DFT results

hexagonal Ti₆Si₂C in P6̄2m, No. 189
functional: phonons alone in PBEsol, at 300 K
electron mean free path at 300 K: 10.8 nm

monoclinic Tl₂SiTe₄ in P2₁/c, No. 14
functional: r2SCAN+rVV10
theoretical band gap: 1.0 eV